Formula, System, Functional, Remark, Core-level Hf 4f7/2 binding-energy shift (relative to the substrate's own line) [eV], Initial-state part of the Hf 4f7/2 shift (relative to the substrate's own line) [eV], Final-state (screening) part of the Hf 4f7/2 shift (relative to the substrate's own line) [eV]
clean monoclinic HfO2(001) surface, "surface Hf atom (bonded to 4 O, and to 2 O of the adsorbate; 0.9 Å below the adsorbate-free surface's top heavy atom) beside intact adsorbed RuO4, surface coverage 0.95 nm⁻²", r2SCAN ΔSCF on r2SCAN+rVV10 geometries, "its lab check passed, but had no case like this; the surface is metastable, as it has a lower form; a bond of the surface opens; less sure for a transition metal in a compound", -0.07, -0.23, 0.16